First-principles data

According to PBEsol on HSE06 geometries, a Cu-on-Ga substitution in alpha-gallium(III) nitride (charge -1, spin 1/2, about Cs symmetry, nucleus: Ga with 4 N at 1.90 to 1.96 Å, 3.17 Å from the atom with the most spin, mean of 2 alike) (remark: not a gapped ground state in this method; the isotropic part lacks core polarization) has an isotropic ⁶⁹Ga hyperfine coupling a of -8.17 MHz and an axial ⁶⁹Ga hyperfine coupling b (A∥ = a + 2b) of 0.51 MHz.

At the LAK on r2SCAN geometries level, an In atom (bonded to 5 O at 2.04 to 2.38 Å) in amorphous InGaZnO4 (defect-free, quenched sample 8) (remark: such values missed their lab check, which had only other elements; a learned potential made the glass) shows a quadrupole coupling C_Q of ¹¹⁵In of -292 MHz.

At the rev-vdW-DF2 level, gaseous In2(mmp)2(Me)4 (from the crystal with space group P21/c, 2 formula units per primitive cell) shows a dipole moment of 0.97 D, a mean In-O bond length of 2.216 Å and a mean In-C bond length of 2.170 Å.

According to transition-state theory on rev-vdW-DF2//r2SCAN+rVV10, the reaction Ru(tmm)(CO)3 → Ru(tmm)(CO)2* + CO (Ru(tmm)(CO)3 = tricarbonyl(trimethylenemethane)ruthenium) at a full inhibitor layer of 1,3-dimethylimidazol-2-ylidene (bound by IMe + H* → C5H9N2*; 0.7 per nm²) on amorphous SiO2 with 4.1 OH per nm² (1.45 nm² cell, gas at 10 Pa) (remark: not checked against measurements; from a constrained structure, not a true saddle; one patch of a glass that a learned potential made; the slab has a lower form; with estimated vibrations) has a Arrhenius activation energy of the reaction from the adsorbed state (250 °C) of 1.62 eV, a log10 of the rate constant of the reaction from the adsorbed state in s⁻¹ (250 °C) of -3.6, a log10 of the reverse rate constant in s⁻¹ (250 °C) of 6.7 and a log10 of the reaction probability per collision (250 °C) of -16.1.

According to a collision-limit estimate on ωB97M-V//PBE0-D3(BJ), the gas-phase reaction Ge(NH2)4 → Ge(NH2)3 + NH2 (remark: not checked against measurements) has a log10 of an upper bound on the high-pressure rate constant in s⁻¹ (200 °C) of -21.2, a log10 of an upper bound on the high-pressure rate constant in s⁻¹ (300 °C) of -14.1 and a log10 of an upper bound on the high-pressure rate constant in s⁻¹ (400 °C) of -9.2.

According to RPBE//rev-vdW-DF2, cyclo[C(CHCH3)CCHCHCH]* → cyclo[C(CCH3)CCHCHCH]* + H* on Ni/Si-terminated NiSi(111) has an activation barrier from the adsorbed reactant of 1.03 eV.

At the HSE06 on r2SCAN+rVV10 geometries level, monoclinic (P21/c) HfO2 with W on 12.5% of the cation sites and compensating vacancies on 6.25% of the cation sites (stress-free, one quasi-random Hf26W4O64 cell) (remark: not checked against measurements) shows a calculated band gap (counting any defect levels) of 4.11 eV.

At the PBEsol ΔSCF on r2SCAN+rVV10 geometries level, a Ru atom (bonded to 6 C, and to 2 Al and 2 Ru of the surface) of intact adsorbed (2,4-dimethylpentadienyl)(ethylcyclopentadienyl)ruthenium on bare RuAl (110) substrate (adsorbed at an areal density of 1.00/nm²) (remark: not checked against measurements; partly dissociated, with a bond stretched by over 18%; less sure for a transition metal in a compound) shows a core-level Ru 3d5/2 binding-energy shift (relative to Ru bonded to 10 C in gaseous Ru(EtCp)(dmpd), after adding the adsorbate-free surface's work function) of -1.21 eV.

At the PBE0-D3(BJ)/SMD//B3LYP-D4 level, wet-chemical oxidation of the Ge–Ge bond in the germanium model GeH(GeH3)F-GeH3 with aqueous H2O2 as the oxidant (3 extra explicit H2O, [etchant] = 1 M, multistep oxidation pathway) (remark: this method missed its lab check; in ωB97M-V/SMD it lies below a neighboring minimum, so is no barrier from that side) shows a Gibbs energy of the first transition state relative to the separated reactants (Ge-O forms and 2 H transfers, 25 °C) of 64.6 kJ/mol.

According to optB88-vdW//rev-vdW-DF2, the decomposition of adsorbed Al(CH3CH(CH2)CH3)3F to adsorbed Al(CH3CH(CH2)CH3)3 and adsorbed F on RhAl(110) terminated by both Al and Rh (remark: this method puts whole depositions too far uphill) has a reaction energy (each species adsorbed separately) of 0.73 eV.

According to r2SCAN+rVV10 with PBEsol's Born charges and ε∞, a MgO/BeO superlattice (rock salt, (001) orientation) (1 and 1 cation planes in turn, stress-free, space group P21, pseudocubic axes a ≤ b, single domain at 0 K and fixed strain) (remark: not checked against measurements; the rock-salt cell is probably only metastable; r2SCAN+rVV10 misses the rise in permittivity seen in real (Be,Mg)O films) has a lowest principal static permittivity of 6.83, a middle principal static permittivity of 7.84 and a highest principal static permittivity of 8.18.

According to RPBE, off-center H on Si's site in NiSi2 [Fm-3m] (remark: not checked against measurements; the real crystal may never be dilute in its defects) has a formation energy relative to that of H's most stable site (extreme Ni-rich limit, where a native defect costs no energy) of 0.00 eV, a formation energy relative to that of H's most stable site (extreme Si-rich limit, where a native defect costs no energy) of 0.53 eV and a formation energy relative to that of H's most stable site (chemical potentials midway between their two extremes) of 0.00 eV.